Calculated properties

ordered FeIn1.5Ga0.5Se4 (No. 5) / PBEsol / ρ: 5.319 g/cm³ / average distance from each atom to its closest neighbor: 2.443 angstrom / lattice parameter a: 8.030 angstrom / lattice parameter b: 11.20 angstrom / cell length c: 8.035 angstrom / β angle of the conventional unit cell: 90.02 °
Y2ScCu3 (No. 123), (101) surface plane, 12.7 Å thick film / r²SCAN+D3(BJ)-ATM / E_surf: 1.73 J m-2
vacancy-ordered double perovskite cesium zirconium chloride, neutral Cs vacancy defect (Vac_{Cs}), 36 atoms per supercell, pure elements as reference / r2SCAN / E_f: 6.27 eV
Al2B3N5 (No. 44), Ga at the B position (Ga_{B}) (site 2 of 2), substituted fraction x = 1/15 / mBEEF (remark: doubtful: it includes the strain energy of another functional's geometry) / energy of substitution: 1.54 eV
ordered In0.25Al0.25Ga0.5As0.5Sb0.5 (No. 8) / r2SCAN / mean atomic volume: 27.2 Å^3/atom
Nb4CoNi5Al2 (No. 38) / optB88-vdW (remark: doubtful: it includes the strain energy of another functional's geometry) / E_form: -0.34 eV atom⁻¹
LaO2 (No. 71) / HSE06 / E_form: -2.92 eV atom⁻¹
MoPd6Zn (No. 123), neutral Zn-on-Mo antisite defect (Zn_{Mo}), 32 atoms per supercell, pure elements as reference / r2SCAN / E_f: -1.37 eV
LaCu4Ga6 (No. 187), Si at the Ga position (Si_{Ga}) (12-fold site), substituted fraction x = 1/18 / r2SCAN / N(E) within ~0.4 eV of EF: 0.305 states/eV per atom
Sc4GeO8 (No. 12) / rigid-ion Morse (force field) / mean atomic volume: 13.0 Å^3/atom
MnPt4Ni5 (No. 83), (110) surface plane, 8.4 Å thick film / PBEsol / N(E) within ~0.2 eV of EF: 1.567 states/eV per atom
Ti2GaN (P63/mmc), Fe substituting for Ga, 1 in 8 / N12 (remark: doubtful) / net μ_spin per cell: 1.239 μ_B
NbWS4 (No. 8), vanadium at the Nb position (site 1 of 2), substituted fraction x = 1/6 / HSE06+D3(BJ) (remark: doubtful: the cells may be in different spin or electronic states, so their differences needn't come from the stated change) / energy of substitution: -0.10 eV
HfRhPdSn (No. 216), (110) surface plane, 9.2 Å thick film / LDA (remark: doubtful: it includes the strain energy of another functional's geometry) / E_surf: 1.70 J m-2
Ti4Co5Cu (No. 123) / PET-OMat-S (machine-learned potential) (remark: without LO-TO splitting) / maximum zone-center phonon frequency (no LO-TO splitting): 315 cm⁻¹
Ga6PAs5 (No. 6), Sn at the As position (Sn_{As}) (site 3 of 5), substituted fraction x = 1/10 / r2SCAN (remark: doubtful: the moment doesn't fit the electron count, so bands are partly filled on this k-mesh) / net μ_spin per cell: 0.553 μ_B / maximum spin magnetic moment on a single atom: 0.128 μ_B